amorphous InGaZnO_x (In/Ga/Zn molar ratio 2/3/1), In atom (bonded to 6 O; 3.66 Å from the defect) at an O vacancy holding two H (charge +2; as one H on metal and a hydroxyl; the missing O was bonded to 1 In, 2 Ga and 1 Zn; nearest metals Ga at 1.8 Å, Ga at 2.3 Å, In at 2.4 Å, Zn at 2.8 Å and Ga at 3.4 Å) / r2SCAN (remark: not checked against measurements; a learned potential made the glass; without the cell's charged background, about 0.2 eV higher per unit of positive charge; with the core hole its sign may differ) / initial-state chemical shift of the In 1s binding energy from its mean in the defect-free film -0.29 eV / In 1s binding energy shift without final-state effects, relative to the same atom in the absence of the defect 0.08 eV